Simulation summary

[HSE12] Ge2NiRuSm in I-4m2 (remark: doubtful: the run may have ended in a false, metastable or unconverged electronic or spin state): volume = 17.9 Å³ per atom
[PBEsol] WNi7 in Fm-3m: volume = 11.0 Å³ per atom
[rev-vdW-DF2] Ge3SiC4 in P-6m2, +2% uniaxial strain along [11-20]: volume = 15.4 Å³ per atom
[r2SCAN+rVV10] NbMo2Se2Te4 in P3m1: volume = 25.2 Å³ per atom
[r2SCAN+rVV10] LaCrCl2F4 in I4/mmm, -1% biaxial strain in the (001) plane: volume = 22.3 Å³ per atom
[rVV10] 1T-Lu2CCl2 in P-3m1: volume = 20.5 Å³ per atom
[PET-MAD-S 1.6+D3(BJ) (machine-learned potential)] carbon bisulfide in P42/mnm, external pressure of 4.5 GPa: volume = 19.4 Å³ per atom
[r2SCAN+SOC] AlGe3MoV in Cm: volume = 14.8 Å³ per atom
[PBEsol] Mg3Pb2S4Se2Zn in P1: volume = 25.9 Å³ per atom
[optB88-vdW] Mo3Ti in Fm-3m, external pressure of 5 GPa: volume = 15.5 Å³ per atom
[SevenNet-0 (machine-learned potential)] chromium titanium aluminium carbide in P63/mmc, external pressure of 20 GPa: volume = 10.1 Å³ per atom
[MACE-MPA-0+D3(BJ) (machine-learned potential)] ordered Mo0.75W0.25Se2 in Cm: volume = 20.3 Å³ per atom